Calculations on a SnGe(100) slab in Pmna (8.6-Å-thick slab passivated with hydrogen) with PBEsol yield a VBM depth below vacuum of 4.49 eV.